First-principles data

amorphous SiO2 with 4.1 OH/nm², reaction O-H* + SiMe3(OEt) → O-SiMe2(OEt)* + CH4 (first ligand exchange), surface cell area 1.45 nm² by HSE06-D3(BJ)//r2SCAN+rVV10 (remark: r2SCAN+rVV10 missed its lab check on barriers; a higher saddle may lie on the way; one patch of a glass that a learned potential made; the saddle covers only part of the step) => Ea from the adsorbed state 1.81 eV, TS energy vs. separated reactants 0.66 eV, Ea,rev (from adsorbed products) 2.48 eV, overall energy barrier including desorption (largest rise from any state to a later one) 1.81 eV